Calculated properties

Formula & Symmetry & Method & Remark & Total magnetic moment per atom [μB/atom] \\
\hline
LaGaSi5N8 & #8 & DFT-HSE06 & - & 0.00 \\
Li4Hf2O5 & #1 & DFT-r2SCAN & - & 0.00 \\
Ni2AlSi & #194 & DFT-r2SCAN & - & 0.00 \\
CsDyIr4Ge4 & #123 & DFT-r2SCAN & 4f moments left out & 0.00 \\
Ti17Ir18Si & #123 & DFT-r2SCAN & - & 0.00 \\
ordered Ge0.4375Si0.5625 & #1 & DFT-r2SCAN & - & 0.00 \\
RbHfON & #129 & r2SCAN+rVV10 & - & 0.00 \\
Mg35Ir & #187 & DFT-r2SCAN & - & 0.00 \\